First-principles data

Crystal & Space group & Case & Method & Result \\
\hline
ZrSnS4 & Cmmm & - & PBE & ΔE$_{f}$ -0.83 eV per atom \\
TiWO$_{5}$ & Pm & - & PBEsol & mean atomic volume 11.9 A^3/atom \\
ReS2Te2V & P-6m2, #187 & - & r²SCAN+D3(BJ) & ΔE$_{f}$ -0.34 eV per atom \\
YScInN$_{3}$ & P3m1 & - & B3LYP & calculated minimum direct band gap 3.631 eV \\
In$_{5}$AlPSb$_{5}$ & Cm & - & LDA & lattice parameter a 19.37 Å; b-axis length 4.458 Å; unit-cell parameter c 8.921 Å; mass density 5.497 g/cm³; average distance from each atom to its closest neighbor 2.666 Å; β (conventional cell) 103.3 deg \\
La$_{2}$CoNiSe$_{6}$ & R$\bar{3}$ & +3% shear strain between [1-100] and [0001] & PBE & magnetic moment 0.08 Bohr magnetons per atom \\
Hg$_{3}$S$_{2}$Se & P3m1 & at 3 GPa & PBE0 & calculated minimum direct band gap 0.506 eV \\
Fe$_{2}$Ag$_{3}$Cu$_{2}$Ga & Pmmm & - & PBE & mean atomic volume 14.7 A^3/atom \\
Hg$_{4}$Te$_{3}$Se & P$\bar{4}$3m & - & Stillinger-Weber (force field) & mean atomic volume 32.2 A^3/atom \\
WMo$_{3}$O$_{12}$ & Pm & +2.25% shear strain between [010] and [100] & LDA & calculated minimum direct band gap 2.142 eV \\
TiMoN$_{2}$O$_{2}$ & C2/m & +1% biaxial strain in the (010) plane & PBEsol & lattice parameter a 12.82 Å; b-axis length 3.699 Å; unit-cell parameter c 6.659 Å; mass density 4.487 g/cm³; average distance from each atom to its closest neighbor 1.846 Å; distance from oxygen to the closest atom in its first coordination shell 1.811 Å \\
Ta4Si3Ge & Pmmm & - & PET-OMAD-S (machine-learned potential) & bulk modulus B$_{0}$ 181 GPa \\